DFT results

| Formula | Method | Remark | Activation barrier from the separately adsorbed reactants [eV] |
|---|---|---|---|
| *TaBr₅ + *AlI₂ → *TaBr₄ + *AlBrI₂ on Al-terminated Al₃Ta(110) | optB88-vdW//rev-vdW-DF2 | the same calculation in rev-vdW-DF2 missed its lab check; close to its periodic image, so may depend on the cell's size; the top lies below the separated reactants or products | -0.02 |
| reaction TaNCl* + H* → TaN* + HCl* on N-terminated ε-TaN(10-11) | r2SCAN+rVV10//rev-vdW-DF2 | the same calculation in rev-vdW-DF2 missed its lab check; only an estimate, as no saddle converged; a reactant or product has no intact minimum | 3.60 |